First-principles data

| Compound | Symmetry | Case | Method | Remark | Electron affinity [eV] |
|---|---|---|---|---|---|
| VIrGe | F-43m | (100) surface, ending in VGe over Ir, from the bulk band edges | r2SCAN meta-GGA | - | 3.9 |
| monoclinic Ge5SeTe4 | No. 12 | (11-1) facet, outermost layer half a layer of Ge, subsurface Te, Ge and Se, from the bulk band edges | r2SCAN+rVV10 | - | 4.2 |
| monoclinic Nb3O5 | No. 9 | (102) facet, outermost layer Nb3O5, subsurface Nb3O5, from the bulk band edges | r2SCAN meta-GGA | - | 4.1 |
| AgMg2InTe4 | I-42m | (110) surface, ending in Mg2Te2 over AgInTe2, from the bulk band edges | HSE06 hybrid DFT | - | 3.9 |
| cubic K2O3Sn2 | - | (100) facet, outermost layer K4O2, subsurface O, from the bulk band edges | HSE06 hybrid DFT | The ionisation energy lies outside the usual range, so it may be wrong | -0.1 |
| monoclinic PbSe3 | No. 11 | (001) facet, outermost layer Se, subsurface Se and Se, from the bulk band edges | HSE06 hybrid DFT | - | 4.4 |
| cubic NaPrTe2 | No. 227 | (210) facet, outermost layer Pr0.5Te0.5 (out of NaPrTe2), subsurface NaPr0.5Te1.5 (out of NaPrTe2) and NaPrTe2, from the bulk band edges | r2SCAN+rVV10 | 4f levels left out | 3.1 |
| CuInTeS | I212121 | (011) surface, ending in half a plane of S over Cu, from the bulk band edges | HSE06 hybrid DFT | - | 4.7 |
| rhombohedral Ga7Te10 | No. 155 | (01-12) facet, outermost layer Ga, subsurface Ga and Te, from the bulk band edges | HSE06 hybrid DFT | - | 3.8 |
| monoclinic Ca2CuF8 | No. 12 | (110) facet, outermost layer F, subsurface F and Cu, from the bulk band edges | r2SCAN meta-GGA | The electron affinity lies outside the usual range, so it may be wrong | 9.1 |
| Sr5As3H | P63/mcm | (10-10) surface, ending in As over Sr, from the bulk band edges | HSE06 hybrid DFT | - | 2.8 |
| cubic Ag3TaTe4 | No. 215 | (100) facet, outermost layer half a layer of Ag, subsurface 2 Te, from the bulk band edges | r2SCAN+rVV10 | - | 3.0 |